Calculated properties

Q: What does TM give for TiNi5 [P63/mmc] (remark: doubtful: it includes the strain energy of another functional's geometry)?
A: The total energy with respect to the Cmmm structure is 116.1 meV per atom.

Q: What does PBEsol+DMFT give for ZrMoS2Te2 [P-6m2]?
A: The maximum long-time d-shell magnetic moment in the paramagnetic phase is 0.086 μ_B, the largest instantaneous d-electron local moment is 1.745 μ_B and the effective mass enhancement is 1.019.

Task: estimate the GGA-PBEsol result for Ba6SiGeO2 [I-42m] (+1.5% uniaxial strain along [110]).
Answer: energy relative to the unstrained structure 1.077 meV per atom and stress along the uniaxial loading direction (positive for tension) 0.842 GPa

Q: What does GGA-PBEsol give for Ba2BiH [P4/nmm]?
A: The hole conductivity effective mass (directional harmonic mean) is 0.232 m0, the VRH shear modulus G is 20.47 GPa, the Hill-averaged Young's modulus is 50.35 GPa, the C11 is 59.25 GPa and the C12 is 17.55 GPa.